{"formula": "NbSn2SSe5", "sg": "P3m1, #156", "xc": "HSE06+D3(BJ)", "remark": "doubtful: it includes the strain energy of another functional's geometry", "energy of formation [eV/atom]": -0.6}
{"formula": "CaTiP2O8", "sg": "C2/m, #12", "xc": "SevenNet-l3i5 (machine-learned potential)", "volume [Å³/atom]": 13}
{"formula": "C10H4F3NO2S", "sg": "P21/c, #14", "case": "at 4 GPa", "xc": "rVV10", "remark": "doubtful", "mean electron mass [m_e]": 6.49}
{"formula": "PdAuAl2", "sg": "P4/mmm", "xc": "r²SCAN", "density [g/cm³]": 9.854, "mean distance to the nearest neighbour [Å]": 2.695, "lattice constant a [Å]": 4.339, "lattice constant c [Å]": 3.199, "shortest distance from Au to another atom [Å]": 2.695}
{"formula": "Ca4Zr3O10", "sg": "I4/mmm, #139", "case": "at 4 GPa", "xc": "rigid-ion Morse (force field)", "volume [Å³/atom]": 14}
{"formula": "FeCoMn4", "sg": "P21/m, #11", "xc": "r²SCAN", "remark": "doubtful", "volume [Å³/atom]": 13}
{"formula": "Ba2IrO4", "sg": "P2/m", "xc": "SCAN+rVV10", "remark": "doubtful: it includes the strain energy of another functional's geometry", "energy of formation [eV/atom]": -2.0}
{"formula": "La4Cd4SiGe3", "sg": "C2, #5", "xc": "PET-MAD-S 1.6 (machine-learned potential)", "energy of formation [eV/atom]": -0.6}